Calculated properties

r2SCAN gives an In atom (bonded to 5 O and 1 H; to 5 O without the defect; 1.88 Å from the defect) at an O vacancy holding one H (charge -1; as H on metal; the missing O was bonded to 1 In and 2 Zn; nearest metals Zn at 1.6 Å, Zn at 1.8 Å, In at 1.8 Å, In at 2.8 Å and Zn at 2.8 Å) in amorphous In-Ga-Zn oxide (In:Ga:Zn = 1:1:4) (remark: such values missed their lab check, which had only other elements; a learned potential made the glass; metals trap two of the electrons, and in HSE06 such forms are almost never as stable as charge +1) a quadrupole coupling constant C_Q of ¹¹⁵In of 246 MHz and an asymmetry η_Q of the quadrupole coupling tensor of 0.66.
r2SCAN predicts that an In atom (with a share of the trapped electrons; neighbours O at 2.14, 2.17, 2.22 and 2.37 Å; nearest metal Zn at 2.55 Å; 3.0 Å from the defect) at an O vacancy holding one H (charge -1; as H on metal; the missing O was bonded to 4 Zn; nearest metals Zn at 1.9 Å, Zn at 1.9 Å, Zn at 2.0 Å, Zn at 2.5 Å and In at 3.0 Å) in indium zinc oxide (amorphous, 1 In per 5 Zn) (remark: such values missed their lab check, which had only other elements; a learned potential made the glass; it may ionize in a larger cell; metals trap two of the electrons, and in HSE06 such forms are almost never as stable as charge +1) has a quadrupole coupling constant C_Q of ¹¹⁵In of -302 MHz and an asymmetry η_Q of the quadrupole coupling tensor of 0.31.
LAK on r²SCAN geometries predicts that an In atom (bonded to 5 O and 1 H; to 6 O without the defect; 1.96 Å from the defect) at interstitial H (charge -1; as H on metal; nearest metals In at 1.8 Å, In at 2.0 Å, Ga at 2.8 Å, Ga at 2.8 Å and In at 3.2 Å) in indium gallium oxide (amorphous, 1 In per 5 Ga) (remark: such values missed their lab check, which had only other elements; a learned potential made the glass; usually not the lowest form at this charge; includes a lasting rearrangement of the glass) has a quadrupole coupling constant C_Q of ¹¹⁵In of 258 MHz.
LAK on r²SCAN geometries gives an In atom (neighbours O at 2.00, 2.03, 2.05 and 2.12 Å; nearest metal Ga at 3.13 Å; 2.39 Å from the defect) at an O vacancy (charge +2; the missing O was bonded to 3 In and 1 Zn; nearest metals Zn at 2.1 Å, In at 2.3 Å, In at 2.4 Å, In at 2.6 Å and Ga at 3.8 Å) in amorphous In-Ga-Zn oxide (In:Ga:Zn = 3:1:1) (remark: such values missed their lab check, which had only other elements; a learned potential made the glass) a quadrupole coupling constant C_Q of ¹¹⁵In of 193 MHz and an asymmetry η_Q of the quadrupole coupling tensor of 0.88.
HSE06 on r²SCAN geometries predicts that an In atom (bonded to 5 O at 2.05 to 2.27 Å) in indium zinc oxide (amorphous, 1 In per 1 Zn) (defect-free, quenched sample 6) (remark: such values missed their lab check, which had only other elements; a learned potential made the glass) has a quadrupole coupling constant C_Q of ¹¹⁵In of -323 MHz.
LAK on r²SCAN geometries gives an In atom (bonded to 6 O; 3.96 Å from the defect) at an O vacancy holding one H (charge +1; as H on metal; the missing O was bonded to 2 In and 2 Zn; nearest metals Zn at 1.9 Å, In at 2.3 Å, Zn at 2.6 Å, In at 2.7 Å and Zn at 3.1 Å) in indium zinc oxide (amorphous, 1 In per 2 Zn) (remark: such values missed their lab check, which had only other elements; a learned potential made the glass) a quadrupole coupling constant C_Q of ¹¹⁵In of -158 MHz.
LAK on r²SCAN geometries predicts that an In atom (bonded to 5 O; 3.22 Å from the defect) at an O vacancy with one H 3.6 Å away (charge -1; as H on metal; the missing O was bonded to 2 In and 1 Ga; the metals nearest to the vacant site are Zn at 1.5 Å, In at 1.9 Å, Zn at 2.1 Å, Zn at 2.6 Å and Ga at 3.0 Å) in amorphous InGaZnO4 generated with a cooling rate of 270 K/ps (remark: such values missed their lab check, which had only other elements; a learned potential made the glass; metals trap two of the electrons, and in HSE06 such forms are almost never as stable as charge +1; includes a lasting rearrangement of the glass) has a quadrupole coupling constant C_Q of ¹¹⁵In of 171 MHz.
r2SCAN gives an In atom (bonded to 5 O; 2.54 Å from the defect) at interstitial H (charge +1; as a hydroxyl; nearest metals In at 2.5 Å, In at 2.7 Å, Ga at 2.7 Å, In at 2.7 Å and In at 2.9 Å) in indium gallium oxide (amorphous, 2 In per 1 Ga) (remark: such values missed their lab check, which had only other elements; a learned potential made the glass) a quadrupole coupling constant C_Q of ¹¹⁵In of 262 MHz and an asymmetry η_Q of the quadrupole coupling tensor of 0.67.
LAK on r²SCAN geometries gives an In atom (bonded to 5 O; 3.53 Å from the defect) at an O vacancy holding one H (charge +1; as H on metal; the missing O was bonded to 1 In and 2 Ga; nearest metals Ga at 1.6 Å, In at 2.1 Å, Ga at 2.1 Å, In at 3.5 Å and Ga at 3.7 Å) in indium gallium oxide (amorphous, 1 In per 1 Ga) (remark: such values missed their lab check, which had only other elements; a learned potential made the glass) a quadrupole coupling constant C_Q of ¹¹⁵In of -262 MHz.
HSE06 on r²SCAN geometries predicts that an In atom (neighbours O at 2.13, 2.15, 2.18, 2.36 and 2.41 Å; H at 1.84 Å; nearest metal In at 3.00 Å; 1.84 Å from the defect) at an O vacancy holding one H (charge -1; as H on metal; the missing O was bonded to 3 In; nearest metals In at 1.8 Å, In at 2.2 Å, In at 2.2 Å, In at 2.9 Å and In at 3.6 Å) in non-crystalline In–Ga–Zn oxide with [In]:[Ga]:[Zn] = 10:1:1 (remark: such values missed their lab check, which had only other elements; a learned potential made the glass; it may ionize in a larger cell; metals trap two of the electrons, and in HSE06 such forms are almost never as stable as charge +1) has a quadrupole coupling constant C_Q of ¹¹⁵In of 161 MHz and an asymmetry η_Q of the quadrupole coupling tensor of 0.28.
HSE06 on r²SCAN geometries predicts that an In atom (bonded to 7 O; 3.25 Å from the defect) at interstitial H (charge +1; as a hydroxyl; nearest metals In at 2.6 Å, Ga at 2.6 Å, Ga at 2.7 Å, In at 2.9 Å and In at 2.9 Å) in indium gallium oxide (amorphous, 3 In per 1 Ga) (remark: such values missed their lab check, which had only other elements; a learned potential made the glass; the sign means little, as η is near 1) has a quadrupole coupling constant C_Q of ¹¹⁵In of 78 MHz.
LAK on r²SCAN geometries gives an In atom (bonded to 5 O; 2.92 Å from the defect) at interstitial H (charge -1; as a hydroxyl; nearest metals Zn at 2.4 Å, Zn at 2.5 Å, In at 2.7 Å, In at 2.9 Å and In at 3.0 Å) in non-crystalline In–Ga–Zn oxide with [In]:[Ga]:[Zn] = 2:1:2 (remark: such values missed their lab check, which had only other elements; a learned potential made the glass; it may ionize in a larger cell; metals trap two of the electrons, and in HSE06 such forms are almost never as stable as charge +1; includes a lasting rearrangement of the glass) a quadrupole coupling constant C_Q of ¹¹⁵In of 281 MHz.
r2SCAN gives an In atom (bonded to 4 O; to 5 O without the defect; 2.56 Å from the defect) at interstitial H (charge -1; as H on metal; nearest metals Zn at 1.6 Å, Zn at 1.8 Å, In at 2.6 Å, Ga at 3.1 Å and Ga at 3.4 Å) in amorphous In-Ga-Zn oxide (In:Ga:Zn = 2:3:1) (remark: such values missed their lab check, which had only other elements; a learned potential made the glass; usually not the lowest form at this charge; includes a lasting rearrangement of the glass) a quadrupole coupling constant C_Q of ¹¹⁵In of 361 MHz and an asymmetry η_Q of the quadrupole coupling tensor of 0.48.
HSE06 on r²SCAN geometries gives an In atom (bonded to 5 O; 2.59 Å from the defect) at interstitial H (charge +1; as a hydroxyl; nearest metals Zn at 2.3 Å, In at 2.6 Å, In at 2.7 Å, In at 2.7 Å and In at 2.8 Å) in indium zinc oxide (amorphous, 2 In per 1 Zn) (remark: such values missed their lab check, which had only other elements; a learned potential made the glass; the structure isn't a minimum in HSE06) a quadrupole coupling constant C_Q of ¹¹⁵In of 137 MHz.
r2SCAN gives an In atom (bonded to 5 O; to 6 O without the defect; 2.65 Å from the defect) at an O vacancy (charge +2; the missing O was bonded to 1 In and 3 Zn; nearest metals Zn at 2.2 Å, Zn at 2.4 Å, Zn at 2.4 Å, In at 2.6 Å and Zn at 3.1 Å) in indium zinc oxide (amorphous, 1 In per 3 Zn) (remark: such values missed their lab check, which had only other elements; a learned potential made the glass) a quadrupole coupling constant C_Q of ¹¹⁵In of 140 MHz and an asymmetry η_Q of the quadrupole coupling tensor of 0.09.
r2SCAN gives an In atom (bonded to 6 O and 1 H; to 6 O without the defect; 2.23 Å from the defect) at interstitial H (charge -1; as H on metal; nearest metals In at 1.7 Å, In at 2.2 Å, In at 2.6 Å, In at 2.8 Å and In at 2.9 Å) in In2O3 (amorphous) (remark: such values missed their lab check, which had only other elements; a learned potential made the glass; usually not the lowest form at this charge) a quadrupole coupling constant C_Q of ¹¹⁵In of 229 MHz and an asymmetry η_Q of the quadrupole coupling tensor of 0.42.
r2SCAN gives an In atom (bonded to 6 O; 3.79 Å from the defect) at interstitial H (charge -1; as H on metal; nearest metals Zn at 1.7 Å, In at 1.8 Å, In at 2.8 Å, In at 2.8 Å and Ga at 3.4 Å) in non-crystalline In–Ga–Zn oxide with [In]:[Ga]:[Zn] = 3:1:2 (remark: such values missed their lab check, which had only other elements; a learned potential made the glass; usually not the lowest form at this charge) a quadrupole coupling constant C_Q of ¹¹⁵In of 211 MHz and an asymmetry η_Q of the quadrupole coupling tensor of 0.33.
LAK on r²SCAN geometries gives an In atom (bonded to 5 O; 2.58 Å from the defect) at interstitial H (charge +1; as a hydroxyl; nearest metals In at 2.6 Å, In at 2.6 Å, In at 2.7 Å, In at 2.7 Å and In at 2.8 Å) in amorphous In-Ga-Zn oxide (In:Ga:Zn = 5:1:3) (remark: such values missed their lab check, which had only other elements; a learned potential made the glass) a quadrupole coupling constant C_Q of ¹¹⁵In of 154 MHz.
r2SCAN predicts that an In atom (neighbours O at 2.11, 2.20, 2.21, 2.25 and 2.40 Å; H at 1.85 Å; nearest metal Ga at 3.16 Å; 1.85 Å from the defect) at interstitial H (charge -1; as H on metal; nearest metals In at 1.8 Å, In at 1.9 Å, In at 2.7 Å, In at 3.0 Å and Zn at 3.2 Å) in non-crystalline In–Ga–Zn oxide with [In]:[Ga]:[Zn] = 3:2:1 (remark: such values missed their lab check, which had only other elements; a learned potential made the glass; usually not the lowest form at this charge) has a quadrupole coupling constant C_Q of ¹¹⁵In of -248 MHz and an asymmetry η_Q of the quadrupole coupling tensor of 0.68.
r2SCAN gives an In atom (bonded to 5 O; 2.69 Å from the defect) at an O vacancy (charge +2; the missing O was bonded to 4 In; nearest metals In at 2.3 Å, In at 2.7 Å, In at 2.7 Å, In at 2.8 Å and In at 3.4 Å) in indium zinc oxide (amorphous, 5 In per 1 Zn) (remark: such values missed their lab check, which had only other elements; a learned potential made the glass) a quadrupole coupling constant C_Q of ¹¹⁵In of 246 MHz and an asymmetry η_Q of the quadrupole coupling tensor of 0.24.
r2SCAN gives an In atom (neighbours O at 2.04, 2.15, 2.17, 2.31 and 2.34 Å; nearest metal Ga at 3.39 Å; 1.57 Å from the defect) at an O vacancy (charge +2; the missing O was bonded to 2 In and 1 Ga; nearest metals In at 1.6 Å, Ga at 2.6 Å, In at 2.6 Å, Ga at 3.1 Å and Ga at 3.6 Å) in amorphous In-Ga oxide (In:Ga = 1:2) (remark: such values missed their lab check, which had only other elements; a learned potential made the glass; includes a lasting rearrangement of the glass) a quadrupole coupling constant C_Q of ¹¹⁵In of 245 MHz and an asymmetry η_Q of the quadrupole coupling tensor of 0.11.
r2SCAN gives an In atom (bonded to 6 O at 2.05 to 2.48 Å) in non-crystalline In–Ga–Zn oxide with [In]:[Ga]:[Zn] = 2:1:3 (defect-free, quenched sample 7) (remark: such values missed their lab check, which had only other elements; a learned potential made the glass) a quadrupole coupling constant C_Q of ¹¹⁵In of -352 MHz and an asymmetry η_Q of the quadrupole coupling tensor of 0.36.
r2SCAN gives an In atom (bonded to 5 O; 2.63 Å from the defect) at an O vacancy (charge +2; the missing O was bonded to 3 In and 1 Ga; nearest metals Ga at 2.3 Å, In at 2.6 Å, In at 2.6 Å, In at 2.6 Å and Zn at 2.7 Å) in amorphous In-Ga-Zn oxide (In:Ga:Zn = 4:1:1) (remark: such values missed their lab check, which had only other elements; a learned potential made the glass) a quadrupole coupling constant C_Q of ¹¹⁵In of 267 MHz and an asymmetry η_Q of the quadrupole coupling tensor of 0.60.
r2SCAN predicts that an In atom (bonded to 5 O; to 6 O without the defect; 2.15 Å from the defect) at an O vacancy (charge +2; the missing O was bonded to 1 In, 2 Ga and 1 Zn; nearest metals In at 2.1 Å, Zn at 2.3 Å, Ga at 2.4 Å, Ga at 2.4 Å and In at 2.8 Å) in non-crystalline In–Ga–Zn oxide with [In]:[Ga]:[Zn] = 1:3:2 (remark: such values missed their lab check, which had only other elements; a learned potential made the glass) has a quadrupole coupling constant C_Q of ¹¹⁵In of 229 MHz and an asymmetry η_Q of the quadrupole coupling tensor of 0.38.